Simulation summary

Within r²SCAN, a dilute Si solute in La2BiO2 [I4/mmm] (remark: it replaces Bi) is found to have a heat of solution ΔH_sol at the solubility limit of 0.81 eV and a change in volume on solute incorporation of -1.9 Å³ per solute atom.